r2SCAN predicts that Sc₂MgHf₂ [#166] has a D(EF) of 0.86 per eV per atom.

r²SCAN+rVV10 predicts that GeTeSe [#71] has a D(EF) of 0.23 per eV per atom.